DFT results

compound, system, theory, remark, result
amorphous In-Ga oxide (In:Ga = 3:1), "O atom (bonded to 1 In and 2 Ga; 2.73 Å from the defect) at an O vacancy holding one H (charge -1; as H on metal; the missing O was bonded to 2 In and 2 Ga; nearest metals Ga at 2.0 Å, In at 2.2 Å, In at 2.4 Å, Ga at 2.5 Å and Ga at 3.3 Å)", LAK on r2SCAN geometries, "such values missed their lab check; a learned potential made the glass; it may ionize in a larger cell; metals trap two of the electrons, and in HSE06 such forms are almost never as stable as charge +1; includes a lasting rearrangement of the glass", oxygen-17 quadrupolar coupling C_Q 3.66 MHz
amorphous oxide of In and Ga in the atomic ratio 1:2, "O atom (bonded to 2 In and 1 Ga; 3.52 Å from the defect) at interstitial H (charge -1; as a hydroxyl; nearest metals In at 2.4 Å, In at 2.7 Å, In at 2.7 Å, In at 2.8 Å and In at 3.0 Å)", HSE06 on r2SCAN geometries, "such values missed their lab check; a learned potential made the glass; it may ionize in a larger cell; metals trap two of the electrons, and in HSE06 such forms are almost never as stable as charge +1; includes a lasting rearrangement of the glass", oxygen-17 quadrupolar coupling C_Q 5.06 MHz
amorphous In2O3, "O atom (bonded to 4 In; 3.48 Å from the defect) at an O vacancy holding one H (charge +1; as H on metal; the missing O was bonded to 4 In; nearest metals In at 1.8 Å, In at 2.6 Å, In at 2.6 Å, In at 3.6 Å and In at 3.6 Å)", HSE06 on r2SCAN geometries, such values missed their lab check; a learned potential made the glass; includes a lasting rearrangement of the glass, oxygen-17 quadrupolar coupling C_Q 2.84 MHz
a-InGaZnO₄ (cooling rate 3 K/ps), "O atom (bonded to 1 Ga and 2 Zn at 1.80 to 1.91 Å), non-defective cell, melt-quench realization 2", r2SCAN, such values missed their lab check; a learned potential made the glass, oxygen-17 quadrupolar coupling C_Q 5.69 MHz; quadrupolar asymmetry 0.33
amorphous oxide of In and Zn in the atomic ratio 1:1, "O atom (bonded to 1 In and 3 Zn; 2.95 Å from the defect) at interstitial H (charge -1; as a hydroxyl; nearest metals In at 2.3 Å, In at 2.7 Å, Zn at 2.8 Å, In at 2.8 Å and Zn at 3.0 Å)", LAK on r2SCAN geometries, "such values missed their lab check; a learned potential made the glass; it may ionize in a larger cell; metals trap two of the electrons, and in HSE06 such forms are almost never as stable as charge +1; includes a lasting rearrangement of the glass", oxygen-17 quadrupolar coupling C_Q 1.33 MHz
amorphous oxide of Ga and Zn in the atomic ratio 1:5, "O atom (bonded to 1 Ga and 3 Zn; 3.48 Å from the defect) at an O vacancy holding two H (charge +2; as one H on metal and a hydroxyl; the missing O was bonded to 2 Ga and 1 Zn; nearest metals Ga at 1.4 Å, Zn at 1.9 Å, Ga at 2.3 Å, Zn at 3.6 Å and Zn at 3.6 Å)", LAK on r2SCAN geometries, such values missed their lab check; a learned potential made the glass; includes a lasting rearrangement of the glass, oxygen-17 quadrupolar coupling C_Q -3.34 MHz
amorphous oxide of Ga and Zn in the atomic ratio 1:1, "O atom (bonded to 1 Ga and 2 Zn; 3.09 Å from the defect) at interstitial H (charge -1; as H on metal; nearest metals Zn at 1.7 Å, Zn at 1.9 Å, Ga at 2.4 Å, Ga at 3.2 Å and Zn at 3.3 Å)", HSE06 on r2SCAN geometries, such values missed their lab check; a learned potential made the glass; usually not the lowest form at this charge, oxygen-17 quadrupolar coupling C_Q -3.43 MHz
amorphous indium gallium zinc oxide with an atomic ratio of In:Ga:Zn = 3:2:1, "O atom (bonded to 2 In and 1 Ga; 3.47 Å from the defect) at interstitial H (charge -1; as a hydroxyl; nearest metals In at 2.6 Å, In at 2.7 Å, In at 2.9 Å, In at 2.9 Å and Ga at 3.2 Å)", HSE06 on r2SCAN geometries, "such values missed their lab check; a learned potential made the glass; it may ionize in a larger cell; metals trap two of the electrons, and in HSE06 such forms are almost never as stable as charge +1; the sign means little, as η is near 1", oxygen-17 quadrupolar coupling C_Q 4.92 MHz